Calculated properties

SG4 run on Mo2TaB2 (P4/mbm), C_B center, sublattice concentration 1/12 finished: average DOS within approximately ±0.4 eV of the Fermi level = 0.477 states/eV per atom